{"compound": "ZrS", "space_group": "I4_1md, #109", "method": "r2SCAN", "linear pressure coefficient of E_g [meV/GPa]": -6.2, "theoretical band gap volume deformation potential [eV]": 0.92, "theoretical V(∂E_g^dir/∂V) [eV]": 0.88, "inverse volume compressibility [GPa]": 147}
{"compound": "BaTiTe3", "space_group": "P63/mmc", "method": "r2SCAN+rVV10", "minimum titanium–tellurium bond distance d_min [Å]": 2.77, "minimum barium–tellurium bond distance d_min [Å]": 3.81}
{"compound": "Ni5Cu2Zn2", "space_group": "P-1, #2", "method": "r2SCAN", "cell volume per atom [Å³ per atom]": 11}
{"compound": "double perovskite Na2LiAlH6", "method": "r2SCAN", "cell volume per atom [Å³ per atom]": 10}
{"compound": "CaSn2GeTe4", "space_group": "P2/m, #10", "method": "r2SCAN+rVV10", "theoretical E_g (direct) [eV]": 0.51, "bandgap calculated with spin–orbit coupling (SOC) [eV]": 0.07}
{"compound": "Hf6ZnSn2", "space_group": "P-62m, #189", "method": "r2SCAN", "plasma energy ħω_p [eV]": 3.15, "RMS Fermi velocity [×10⁵ m/s]": 3.41, "resistivity–mean free path product (ρλ) [×10⁻¹⁶ Ω m²]": 17.5, "minimum plasma energy ħω_p [eV]": 1.90, "maximum Drude plasma frequency [eV]": 4.75, "ρ_0λ along the best axis [×10⁻¹⁶ Ω m²]": 7.76}
{"compound": "TaNbSi4", "space_group": "C2/m, #12", "method": "r2SCAN", "L*": 75, "a* (CIELAB colour)": 1, "CIELAB b*": 2, "CIELAB chroma": 2}
{"compound": "Sc3AuGa3", "space_group": "Imm2, #44", "method": "r2SCAN", "Sc 3d partial density of states at the Fermi level per eV per Sc atom": 0.87, "Au 5d partial density of states at the Fermi level per eV per Au atom": 0.085, "Ga 4s partial density of states at the Fermi level per eV per Ga atom": 0.020, "Ga 4p partial density of states at the Fermi level per eV per Ga atom": 0.25}
{"compound": "C10H18Cu3N4O16P4", "space_group": "P-1, #2", "method": "r2SCAN+rVV10", "hole effective mass at 18° from [101] [m0]": 5.6, "effective hole mass along a direction 5 degrees from the crystallographic b axis [m0]": 9.5}
{"compound": "C16H11N3PtS4", "space_group": "P-1", "method": "r2SCAN+rVV10", "minimum carbon–hydrogen bond distance d_min [Å]": 1.07, "smallest carbon–carbon separation d_min [Å]": 1.20, "minimum carbon–nitrogen bond distance d_min [Å]": 1.27, "minimum carbon–sulfur bond distance d_min [Å]": 1.74, "minimum platinum–nitrogen bond distance d_min [Å]": 2.04}
{"compound": "Rh7SnBi2Te2", "space_group": "C2/m, #12", "method": "r2SCAN", "unscreened Drude plasma frequency ħω_p [eV]": 3.84, "lowest of the three principal unscreened plasma energies [eV]": 1.44, "position of the lowest plasmon resonance [eV]": 15.49, "plasmonic quality factor −ε_1/ε_2 at 633 nm": 0.25, "solar absorptivity of the opaque material [%]": 37, "daylight transmittance of a 10 nm film [%]": 19}
{"compound": "La3Pt4As2", "space_group": "C2/m", "method": "r2SCAN", "imaginary part of the interband dielectric function at 0.5 eV": 30, "imaginary part of the interband dielectric function at 0.75 eV": 28, "imaginary part of the interband dielectric function at 1 eV": 25, "imaginary part of the interband dielectric function at 1.25 eV": 22, "imaginary part of the interband dielectric function at 1.5 eV": 20, "imaginary part of the interband dielectric function at 2 eV": 17}
{"compound": "mawsonite Cu6Fe2SnS8", "method": "r2SCAN + SOC", "magneto-crystalline anisotropy energy density K_MCA [MJ/m³]": -0.24, "magnetic anisotropy energy (MAE) [meV per magnetic atom]": -0.23}
{"compound": "TiNbGe", "space_group": "P-62m", "method": "r2SCAN", "worst-axis ρ_0λ [×10⁻¹⁶ Ω m²]": 37.9}
{"compound": "La4SnP2", "space_group": "I-42d, #122", "method": "r2SCAN+rVV10", "centre of gravity of the occupied Sn 5p states with respect to the Fermi energy [eV]": -1.56, "phosphorus 3p occupation number per atom": 3.7, "centre of gravity of the occupied P 3p states with respect to the Fermi energy [eV]": -2.76}
{"compound": "KAg2MoBr8", "space_group": "P-1, #2", "method": "r2SCAN+U+rVV10", "plasma energy ħω_p [eV]": 1.12, "RMS Fermi velocity [×10⁵ m/s]": 1.77, "resistivity–mean free path product (ρλ) [×10⁻¹⁶ Ω m²]": 74.4, "minimum plasma energy ħω_p [eV]": 0.77, "maximum Drude plasma frequency [eV]": 1.57, "ρ_0λ along the best axis [×10⁻¹⁶ Ω m²]": 40.6}